DFT results

Formula	Case	Method	d_Mn–Si (4 nearest Si) [Å]	Mn–Si stretching force constant for the 4 nearest Si neighbors [eV/Å²]	d_Mn–C (6 nearest C) [Å]	Mn–C stretching force constant for the 6 nearest C neighbors [eV/Å²]
3C-SiC	Mn<sub>i</sub> defect, charge state +1	DFT-HSE06	2.06	15.8	2.17	6.3